When Cu3Au-type Pt3Sn is calculated with r2SCAN, the near-Fermi-level density of states (DOS, window half-width ≈ 0.4 eV) is 0.323 states/eV per atom.